HSE06 hybrid DFT gives the (110) surface of GeSi3 (I-42d) (11.6 Å film, hydrogen-capped) a distance between the film's outermost nuclei other than H of 9.713 Å and a shortest distance between two atoms other than H of 2.340 Å.
MACE-MPA-0 (machine-learned potential) gives Zn4Si3GeO12 (#146) an energy of formation of -2.01 eV per atom.
HSE06 hybrid DFT predicts that FePt2Ni (100) (#119) (7.4 Å film) has a density of states within about 0.2 eV of the Fermi level of 0.360 states/eV per atom, a spin polarisation near the Fermi level of -25.59 % and a largest spin moment on one atom of 3.659 μB.
DD-PBE0 predicts that a neutral Ga vacancy in GaPOS3 (P1) (36-atom cell) has a computed widest gap near the Fermi level of 2.083 eV, a computed gap between filled and empty levels of 2.083 eV, a net spin moment of the cell of 1 μB and a largest spin moment on one atom of 0.347 μB.
vdW-DF2 predicts that a neutral W vacancy (site 1 of 4) in W2SSe3 (#156) (48-atom cell, from the pure elements) (remark: doubtful: it includes the strain energy of another functional's geometry) has a defect formation energy of 3.23 eV.
DFT (PBEsol) gives KClF6 (#148) a volume of 14.6 Å³ per atom.
DFT (PBEsol) predicts that a neutral Bi vacancy in TiPd6Bi (#123) (32-atom cell) has a density of states within about 0.4 eV of the Fermi level of 0.540 states/eV per atom.
PET-MAD-S 1.6 (machine-learned potential) gives Y9Zn2Ga (#65) an energy of formation of -0.24 eV per atom.
DFT (PBEsol) predicts that MgLaAgSi2 (#119) has an elastic constant C33 of 129.5 GPa, an elastic constant C44 of 47.80 GPa, a Poisson's ratio (Hill average) of 0.270, a longitudinal speed of sound in a polycrystal of 5.170 km/s, a transverse speed of sound in a polycrystal of 2.904 km/s and an elastic Debye temperature of 355.7 K.
DFT (PBEsol) predicts that neutral antisite Ga on the Au sublattice (site 1 of 3) in Sr2Au4Ga3Al (#115) (30-atom cell) has a density of states within about 0.4 eV of the Fermi level of 0.429 states/eV per atom.
r2SCAN meta-GGA predicts that Hg replacing Na in NaHF2 (sodium hydrogen fluoride) (#58) (1 in 8) has a substitution energy of 4.96 eV.
HSE06 hybrid DFT predicts that a neutral Pb vacancy in KPbIrH6 (#156) (72-atom cell) has a computed widest gap near the Fermi level of 1.978 eV and a computed gap between filled and empty levels of 0.000 eV.